Simulation summary

| crystal | case | theory | remark | integrated s spin density within the atom's PAW sphere [electrons] | p-orbital spin population in the atom's PAW sphere [electrons] | d spin density integrated over the atom's PAW sphere [electrons] |
|---|---|---|---|---|---|---|
| low-density a-InGaZnO4 (ρ = 5.53 g/cm³) | In atom (neighbours O at 2.09, 2.10, 2.23 and 2.31 Å; nearest metal In at 3.10 Å; 1.72 Å from the defect) with the most spin in its sphere at an O vacancy holding one H (charge 0; as H on metal; the missing O was bonded to 2 In and 1 Ga; nearest metals In at 1.7 Å, In at 2.1 Å, Ga at 2.9 Å, Zn at 3.0 Å and Ga at 3.1 Å) | HSE06 on r2SCAN geometries | a learned potential made the glass; it may ionize in a larger cell; this form is never the stable one in HSE06 | 0.165 | 0.088 | 0.008 |